First-principles data

DFT-r2SCAN predicts that triclinic KLi4NbO5 (P-1) has a high-frequency dielectric constant ε_∞ of 3.23, an ionic contribution to the dielectric constant of 8.28, an index of refraction (n) of 1.80, a linear birefringence of 0.073, a reflectivity below the band gap of 0.081 and a high-frequency polarizability α_∞ of 12.1 Å³ per formula unit. DFT-HSE06 gives orthorhombic KPrF4 (Pnma) a high-frequency dielectric constant ε_∞ of 2.25, an index of refraction (n) of 1.50, a linear birefringence of 0.028, a reflectivity below the band gap of 0.040 and a high-frequency polarizability α_∞ of 6.46 Å³ per formula unit. DFT-HSE06 gives titanite-type CaAlTaO5 a high-frequency dielectric constant ε_∞ of 3.48, an index of refraction (n) of 1.87, a linear birefringence of 0.051, a reflectivity below the band gap of 0.091 and a high-frequency polarizability α_∞ of 10.9 Å³ per formula unit. r2SCAN and r2SCAN+rVV10 predicts that tetragonal Ba3InSe4Br (I4/mcm) has a high-frequency dielectric constant ε_∞ of 5.31, an ionic contribution to the dielectric constant of 11.6, an index of refraction (n) of 2.30, a linear birefringence of 0.083, a reflectivity below the band gap of 0.156 and a high-frequency polarizability α_∞ of 39.6 Å³ per formula unit. DFT-r2SCAN gives LiBC (P63/mmc) a high-frequency dielectric constant ε_∞ of 10.1, an ionic contribution to the dielectric constant of 5.03, an index of refraction (n) of 3.18, a linear birefringence of 0.553, a reflectivity below the band gap of 0.272 and a high-frequency polarizability α_∞ of 4.09 Å³ per formula unit. DFT-r2SCAN predicts that monoclinic SrYBS4 (P21/m) (remark: has imaginary modes) has a high-frequency dielectric constant ε_∞ of 5.36, an index of refraction (n) of 2.31, a linear birefringence of 0.121, a reflectivity below the band gap of 0.157, a high-frequency polarizability α_∞ of 20.8 Å³ per formula unit and a largest ω_LO among the polar modes of 666 cm-1. r2SCAN and r2SCAN+rVV10 predicts that orthorhombic Ca3MgTe4 (Cmmm) has a high-frequency dielectric constant ε_∞ of 6.29, an ionic contribution to the dielectric constant of 8.00, an index of refraction (n) of 2.51, a linear birefringence of 0.006, a reflectivity below the band gap of 0.185 and a high-frequency polarizability α_∞ of 37.2 Å³ per formula unit. DFT-HSE06 gives monoclinic Mn(SO4)2 (C2/m) a high-frequency dielectric constant ε_∞ of 3.41, an index of refraction (n) of 1.85, a linear birefringence of 0.641, a reflectivity below the band gap of 0.088 and a high-frequency polarizability α_∞ of 14.4 Å³ per formula unit. DFT-HSE06 predicts that Li2PbGeS4 (I-42m) has a high-frequency dielectric constant ε_∞ of 6.43, an index of refraction (n) of 2.54, a linear birefringence of 0.014, a reflectivity below the band gap of 0.189 and a high-frequency polarizability α_∞ of 25.8 Å³ per formula unit. DFT-r2SCAN predicts that perovskite HgTiO3 (R-3c) (remark: has imaginary modes) has a high-frequency dielectric constant ε_∞ of 7.60, an index of refraction (n) of 2.76, a linear birefringence of 0.127, a reflectivity below the band gap of 0.219, a high-frequency polarizability α_∞ of 9.37 Å³ per formula unit and a largest ω_LO among the polar modes of 678 cm-1. DFT-HSE06 gives zircon TbVO4 a high-frequency dielectric constant ε_∞ of 3.79, an index of refraction (n) of 1.95, a linear birefringence of 0.181, a reflectivity below the band gap of 0.103 and a high-frequency polarizability α_∞ of 9.26 Å³ per formula unit. DFT-HSE06 gives triclinic CaLaFeWO6 (P1) a high-frequency dielectric constant ε_∞ of 4.82, an index of refraction (n) of 2.20, a linear birefringence of 0.029, a reflectivity below the band gap of 0.140 and a high-frequency polarizability α_∞ of 16.7 Å³ per formula unit. DFT-HSE06 gives monoclinic TbMoO4F (P21/c) a high-frequency dielectric constant ε_∞ of 3.33, an index of refraction (n) of 1.83, a linear birefringence of 0.046, a reflectivity below the band gap of 0.085 and a high-frequency polarizability α_∞ of 10.3 Å³ per formula unit. DFT-HSE06 predicts that double perovskite Ba2NiMoO6 has a high-frequency dielectric constant ε_∞ of 4.85, an index of refraction (n) of 2.20, a linear birefringence of 0.000, a reflectivity below the band gap of 0.141 and a high-frequency polarizability α_∞ of 17.6 Å³ per formula unit. DFT-HSE06 gives Sr2InSbSe5 (Cmc21) a high-frequency dielectric constant ε_∞ of 7.93, an index of refraction (n) of 2.82, a linear birefringence of 0.381, a reflectivity below the band gap of 0.227 and a high-frequency polarizability α_∞ of 41.5 Å³ per formula unit. DFT-HSE06 gives monoclinic NH4V(NH3)O(PO4) (P21) a high-frequency dielectric constant ε_∞ of 2.74, an index of refraction (n) of 1.66, a linear birefringence of 0.056, a reflectivity below the band gap of 0.061 and a high-frequency polarizability α_∞ of 11.9 Å³ per formula unit. DFT-HSE06 predicts that RbBS3 (P21/c) has a high-frequency dielectric constant ε_∞ of 3.60, an index of refraction (n) of 1.90, a linear birefringence of 0.302, a reflectivity below the band gap of 0.096 and a high-frequency polarizability α_∞ of 13.3 Å³ per formula unit. r2SCAN and r2SCAN+rVV10 gives orthorhombic WMoS4 (Amm2) a high-frequency dielectric constant ε_∞ of 10.9, an ionic contribution to the dielectric constant of 0.07, an index of refraction (n) of 3.31, a linear birefringence of 1.420, a reflectivity below the band gap of 0.287 and a high-frequency polarizability α_∞ of 20.2 Å³ per formula unit. PBEsol+U gives orthorhombic CoUS3 (Pnma) a high-frequency dielectric constant ε_∞ of 16.0, an ionic contribution to the dielectric constant of 12.7, an index of refraction (n) of 4.00, a linear birefringence of 0.045, a reflectivity below the band gap of 0.360 and a high-frequency polarizability α_∞ of 17.8 Å³ per formula unit. r2SCAN and HSE06 predicts that LiCu2O2 (Pnma) has a high-frequency dielectric constant ε_∞ of 5.32, an ionic contribution to the dielectric constant of 4.96, an index of refraction (n) of 2.31, a linear birefringence of 0.410, a reflectivity below the band gap of 0.156 and a high-frequency polarizability α_∞ of 7.05 Å³ per formula unit. DFT-HSE06 predicts that triclinic S4I2O15 (P1) has a high-frequency dielectric constant ε_∞ of 3.06, an index of refraction (n) of 1.75, a linear birefringence of 0.314, a reflectivity below the band gap of 0.074 and a high-frequency polarizability α_∞ of 28.9 Å³ per formula unit. DFT-HSE06 gives triclinic Nb12MoO33 (P1) a high-frequency dielectric constant ε_∞ of 4.70, an index of refraction (n) of 2.17, a linear birefringence of 0.043, a reflectivity below the band gap of 0.136 and a high-frequency polarizability α_∞ of 84.1 Å³ per formula unit. DFT-HSE06 gives cubic AlMoF6 (Fm-3m) a high-frequency dielectric constant ε_∞ of 2.04, an index of refraction (n) of 1.43, a linear birefringence of 0.000, a reflectivity below the band gap of 0.031 and a high-frequency polarizability α_∞ of 7.06 Å³ per formula unit. DFT-HSE06 predicts that half-Heusler NbIrGe has a high-frequency dielectric constant ε_∞ of 17.2, an index of refraction (n) of 4.14, a linear birefringence of 0.000, a reflectivity below the band gap of 0.374 and a high-frequency polarizability α_∞ of 10.8 Å³ per formula unit.